Computed values

compound, symmetry, case, method, total energy per atom referenced to zero strain [meV atom⁻¹], avg. in-plane stress (+ = tension) [GPa]
NbWMoSi₆, "Fmm2, #42", (001) in-plane biaxial strain of +1.2%, PET-MAD-S 1.6 (machine-learned potential), 5.769, 5.452